We ran transition-state theory on HSE06-D3(BJ)//r²SCAN+rVV10 on the reaction O-H* + O-HfI3* → (O)2HfI2* + HI (later ligand exchange; following O-H* + HfI4 → O-HfI3* + HI; the grafted Hf is bonded to one O and one OH of the surface) on a-SiO$_2$ surface, OH coverage 4.1 nm⁻² (1.45 nm² supercell) (remark: r2SCAN+rVV10 missed its lab check on barriers; one patch of a glass that a learned potential made; the products lie above the transition state) and found that its log10 of the rate constant of crossing the barrier in s⁻¹ (100 °C) is 7.2, its log10 of the rate constant of crossing the barrier in s⁻¹ (200 °C) is 8.5, its log10 of the rate constant of crossing the barrier in s⁻¹ (300 °C) is 9.3 and its log10 of the rate constant of crossing the barrier in s⁻¹ (400 °C) is 9.9.

When the reaction SiH3CH3(g) → SiH3* + CH3* (dissociative adsorption; SiH3 goes to the Si rest atom and CH3 to the Si adatom) at an adatom and the nearest rest atom (bare Si and bare Si) on clean Si(111)-2×2 with adatoms (cell area 1.54 nm²) is calculated with transition-state theory on r²SCAN+rVV10 (remark: this method missed its lab check on barriers), the log10 of the rate constant of crossing the barrier in s⁻¹ (from the adsorbed state, 800 °C) is 5.1 and the log10 of the rate constant of crossing the barrier in s⁻¹ (from the adsorbed state, 1000 °C) is 5.9.

We ran transition-state theory on r²SCAN+rVV10 on the reaction SiH4(g) → SiH3* + H* (dissociative adsorption; SiH3 goes to the Ge atom and H to the Si atom) at the two atoms of one dimer (bare Si and bare Ge) on clean (001) surface of silicon with 2×1 periodicity (2.36 nm² supercell) (remark: this method missed its lab check on barriers) and found that its log10 of the rate constant of crossing the barrier in s⁻¹ (from the adsorbed state, 800 °C) is 10.8 and its log10 of the rate constant of crossing the barrier in s⁻¹ (from the adsorbed state, 1000 °C) is 11.1.